| crystal | symmetry | system | method | result |
|---|---|---|---|---|
| Mg2CdZnSe4 | I-42m | - | r2SCAN+rVV10 | shear modulus 19 GPa; Young's modulus 50 GPa |
| BaZnO2 | P3121 | - | Boltzmann equation in r2SCAN | share of the lattice thermal conductivity that is tunnelling between modes at 300 K by the Boltzmann equation in r2SCAN 9.37 %; ratio of the best direction's lattice thermal conductivity to the worst's at 300 K by the Boltzmann equation in r2SCAN 1.16; lattice thermal conductivity in its worst direction at 300 K by the Boltzmann equation in r2SCAN 2.72 W/(m K); mean width of the phonons, as a share of their frequency, at 300 K by the Boltzmann equation in r2SCAN 3.17 %; mean lattice thermal conductivity at 300 K by the Boltzmann equation in r2SCAN 2.87 W/(m K); mean lattice thermal conductivity in r2SCAN at 300 K in grains of 20 nm 1.25 W/(m K) |
| Y₂RhSi | Amm2 | - | r2SCAN | bulk modulus 90 GPa |
| NiZnSb | F-43m | - | r2SCAN | density 8.03 g/cm³; energy above competing phases -28 meV/atom; cohesive energy 3.13 eV/atom; states at Fermi level 0.363 per eV per atom |
| CuSn₂Sb₃ | P3m1 | - | r2SCAN+rVV10 | calculated band gap 0.00 eV |
| ZnBeSe₂ | P4̄m2 | - | HSE06 | calculated least direct gap 3.50 eV |
| TaMo4 | I4/mmm | (105) surface | r2SCAN | surface energy 3.05 J/m² |
| Sc₂Zr₂N₃ | C2/m | - | r2SCAN | product of λ and the phonons' mean square energy in r2SCAN, with any correction for spin-orbit coupling 495 meV²; logarithmic mean energy of the phonons that couple 31.8 meV |
| LaNiSi₂ | Cmcm | - | r2SCAN | density 5.85 g/cm³; energy above competing phases -25 meV/atom; cohesive energy 5.31 eV/atom; states at Fermi level 0.41 per eV per atom |
| K₂NaMnO₄ | P2₁/m | temperature: 300 | Boltzmann equation in r2SCAN+U | mean width of the phonons, as a share of their frequency, at 300 K by the Boltzmann equation in r2SCAN+U 11.35 % |
| Mo₂CdC | P6₃/mmc | - | r2SCAN | volume 14.5 Å³ per atom |
| Lu3AlO6 | R-3 | - | r2SCAN | density-of-states mass of the electrons 0.41 mₑ; density-of-states mass of the holes 7.11 mₑ; electrons' least distance to the next band, among the states near their edge 0.50 eV; electron mass in the lightest direction 0.41 mₑ; electron mass in the heaviest direction 0.42 mₑ; distance from the electrons' edge to the other spin's 0.00 eV |
| Sr₂Zn₂As₃ | C2/m | - | r2SCAN | bulk modulus 55 GPa |
| NbRh₇ | Fm3̄m | - | isotropic Eliashberg theory in PBEsol | superconducting temperature by isotropic Eliashberg theory 0.4 K |
| SrW₄O₁₂ | Im3̄m | - | r2SCAN+rVV10 | magnetic moment 0.00 μB per atom |
| Sr₂Mn₂O₅ | Pbam | start: r²SCAN | spin-polarised G0W0 from r2SCAN (with PBEsol+U's spin-orbit coupling added) | band gap by G0W0 from r2SCAN with spin-orbit coupling 2.71 eV; splitting of the conduction edge between the spins by G0W0 from r2SCAN with spin-orbit coupling 0.00 eV; margin from the conduction edge up to the lowest empty d level by G0W0 from r2SCAN with spin-orbit coupling 0.00 eV |
| Cu₂MgSiTeS₃ | Cm | (010) facet | r2SCAN | surface energy 0.58 J/m² |
| InSbSe | Pnma | (001) facet | r2SCAN | ionization energy 5.65 eV |
| TiSn2O6 | P42/mnm | - | Boltzmann equation in the hybrid HSE06 | share of the lattice thermal conductivity that is tunnelling between modes at 300 K by the Boltzmann equation in HSE06 3.00 %; ratio of the lattice thermal conductivity in HSE06 at 300 K in the best direction to that in the worst 1.22; lattice thermal conductivity in HSE06 at 300 K in the worst direction 17.16 W/(m K); mean width of the phonons, as a share of their frequency, in HSE06 at 300 K 1.5 %; mean lattice thermal conductivity at 300 K by the Boltzmann equation in HSE06 18.42 W/(m K) |
| ZrMoP | P6̄2m | - | r2SCAN | magnetic moment 0.00 μB per atom |
| alpha-Ta5Si3 | I4/mcm | - | r2SCAN | bulk modulus 230 GPa |
| AgAlTe₂ | Ibam | - | r2SCAN+rVV10 | shear modulus 15 GPa; Young's modulus 38 GPa |
| Ti3NbIn2C2 | P3m1 | - | r2SCAN | formation energy -0.74 eV per atom |
| orthorhombic perovskite TmRhO₃ | - | (110) facet | r2SCAN+rVV10 | surface energy 2.44 J/m² |
| Ag₁₃Cd₃ | Amm2 | - | r2SCAN+D4 | ratio of the second-greatest to the greatest of the three principal plasma energies 0.97; share of sunlight that a flat surface absorbs 10 % |
| Al₂TeSe₂ | I4₁md | - | r2SCAN+rVV10 | lattice thermal conductivity along a at 300 K by the Boltzmann equation in r2SCAN 3.51 W/(m K); lattice thermal conductivity along b at 300 K by the Boltzmann equation in r2SCAN 3.51 W/(m K); lattice thermal conductivity along c at 300 K by the Boltzmann equation in r2SCAN 3.83 W/(m K); free path beyond which half of the heat is carried at 300 K by the Boltzmann equation in r2SCAN 160.4 nm; mean lattice thermal conductivity with one isotope of each element at 300 K by the Boltzmann equation in r2SCAN 3.69 W/(m K); share of the heat-carrying phonons' scattering that is by four-phonon collisions at 300 K by the Boltzmann equation in r2SCAN 12.6 % |
| TmZr5 | P-62m | - | phonons alone in r2SCAN, at 300 K | mean free path of electrons at 300 K in r2SCAN, with any correction for spin-orbit coupling 5.0 nm; phonon-limited resistivity at 300 K in r2SCAN, with any correction for spin-orbit coupling 49.75 μΩ cm |
| Mn₃Co₃Ga₂ | Pmmm | (001) facet | r2SCAN | surface energy 1.76 J/m² |
| γ-In2Se3 | P61 | - | r2SCAN+rVV10 with independent particles and HSE06's gap, at long wavelengths | long-wave birefringence by independent particles 0.085; long-wave refractive index by independent particles 2.62 |
| BaZn₂(BO₃)₂ | P2₁2₁2₁ | wavelength: 213, thickness: 1000, diameter: 30, bias: 2, gap: G0W0, bands: semilocal | AMSET (on r2SCAN's bands) | mobility of electrons in the photodiode 15.6 cm²/(V s); mobility of holes in the photodiode 0.1 cm²/(V s) |
| CdIn2GeN4 | I-42m | - | r2SCAN+rVV10 | lattice thermal conductivity along a at 300 K by the Boltzmann equation in r2SCAN 38.10 W/(m K); lattice thermal conductivity along b at 300 K by the Boltzmann equation in r2SCAN 38.10 W/(m K); lattice thermal conductivity along c at 300 K by the Boltzmann equation in r2SCAN 33.77 W/(m K); free path beyond which half of the heat is carried at 300 K by the Boltzmann equation in r2SCAN 231.7 nm; mean lattice thermal conductivity with one isotope of each element at 300 K by the Boltzmann equation in r2SCAN 38.71 W/(m K); share of the heat-carrying phonons' scattering that is by four-phonon collisions at 300 K by the Boltzmann equation in r2SCAN 5.6 % |
| A15 Nb3Sn | Pm-3n | (221) surface | r2SCAN | work function 3.92 eV |